rocksalt SrS [Fm$\bar{3}$m, No. 225], under 4.5 GPa pressure by TASK → reciprocal of the direction-averaged inverse hole effective mass 0.609 m_e
Na6SnWO8 [P2], +2.4% biaxial strain in the (001) plane, other dimensions held by DFT-PBEsol (remark: doubtful) → reciprocal of the direction-averaged inverse hole effective mass 2.625 m_e
Cu2GaAlO4 [P-3m1] by DFT-PBEsol (remark: doubtful) → reciprocal of the direction-averaged inverse hole effective mass 7.835 m_e
Ca5As3H [P63/mcm] by DFT-PBEsol → reciprocal of the direction-averaged inverse hole effective mass 0.173 m_e
Li$_2$TaNbO$_6$ [R3, No. 146], ε$_{biax}$ = +1.5% in the (10$\bar{1}$0) plane by DFT-PBEsol (remark: doubtful) → reciprocal of the direction-averaged inverse hole effective mass 1.758 m_e
HfSSe [R3m, No. 160] by PBE+D3(BJ) → reciprocal of the direction-averaged inverse hole effective mass 0.332 m_e
ScTaO$_4$ [P$\bar{4}$m2, No. 115] by MS2 → reciprocal of the direction-averaged inverse hole effective mass 1.254 m_e
CaSrTi$_2$O$_6$ [Amm2, No. 38], ε$_{biax}$ = -2% in the (001) plane by DFT-PBE → reciprocal of the direction-averaged inverse hole effective mass 1.282 m_e
TiPt$_2$S$_2$Se$_4$, two-dimensional (2D) nanosheet, uniaxial Δa/a$_0$ = +1%, with a the shortest lattice vector by DFT-r2SCAN → reciprocal of the direction-averaged inverse hole effective mass 0.371 m_e, total energy per atom referenced to zero strain 0.838 meV atom⁻¹, uniaxial stress (tension positive) 0.790 N/m
LaBiAl$_2$O$_6$ [P4$_2$/mcm, No. 132], under biaxial strain of -3% in the (001) plane, other dimensions fixed by DFT-PBEsol → reciprocal of the direction-averaged inverse hole effective mass 0.588 m_e, total energy per atom referenced to zero strain 31.38 meV atom⁻¹, average in-plane stress (tensile positive) -16.40 GPa
HfSnO4 [Cmmm], +2% uniaxial strain along [010] by DFT-PBEsol → reciprocal of the direction-averaged inverse hole effective mass 1.713 m_e, total energy per atom referenced to zero strain 5.755 meV atom⁻¹, tension-positive uniaxial stress 7.713 GPa
Si5GeN8 [Cc], +2.25% shear strain between [001] and [010] by PBE+D3(BJ) (remark: doubtful) → reciprocal of the direction-averaged inverse hole effective mass 1.417 m_e
MgZnSe2 [P3m1], +1.5% uniaxial strain along [11-20] by DFT-PBE → reciprocal of the direction-averaged inverse hole effective mass 0.346 m_e, total energy per atom referenced to zero strain 0.912 meV atom⁻¹, tension-positive uniaxial stress 0.800 GPa
SnSi$_3$O$_8$ [Fmm2, No. 42], under 1 GPa pressure by DFT (LDA) (remark: doubtful) → reciprocal of the direction-averaged inverse hole effective mass 1.971 m_e
TlGeBrI$_2$ [Cm, No. 8] by DFT-r2SCAN → reciprocal of the direction-averaged inverse hole effective mass 0.169 m_e
Cs$_2$PbSe$_3$ [C2/m, No. 12] by DFT-PBEsol (remark: doubtful) → reciprocal of the direction-averaged inverse hole effective mass 0.451 m_e
InGa$_3$Al$_2$N$_6$ [Cm, No. 8], uniaxially strained by -1% along [010] by DFT-r2SCAN (remark: doubtful) → reciprocal of the direction-averaged inverse hole effective mass 0.634 m_e
MgCdZn$_2$O$_4$ [Ima2, No. 46] by PBEsol+U → reciprocal of the direction-averaged inverse hole effective mass 0.663 m_e
C40 CrSi$_2$, uniaxially strained by -2.4% along [0001] by DFT (LDA) (remark: doubtful: the gap is so narrow that the bands may be inverted) → reciprocal of the direction-averaged inverse hole effective mass 1.032 m_e; vs expt.: unstrained CrSi2 (C40, P6222): hole mass 3.2 m_e (density-of-states)
Sn$_2$WSiO$_8$ [R3m, No. 160], under 1 GPa pressure by WC → reciprocal of the direction-averaged inverse hole effective mass 3.039 m_e
Pb$_3$HfZr$_2$S$_9$ [Cmmm, No. 65], fixed Pb$_3$HfTi$_2$S$_9$ cell by DFT-PBEsol (remark: doubtful) → reciprocal of the direction-averaged inverse hole effective mass 0.711 m_e
SbB$_3$O$_6$ [C2, No. 5] by LAK → reciprocal of the direction-averaged inverse hole effective mass 2.469 m_e
Sc$_2$InAl$_2$N$_5$ [C2/m, No. 12] by PW91 (remark: doubtful) → reciprocal of the direction-averaged inverse hole effective mass 0.714 m_e
Ge$_9$Si [R3m, No. 160] by r2SCAN+rVV10 → reciprocal of the direction-averaged inverse hole effective mass 0.072 m_e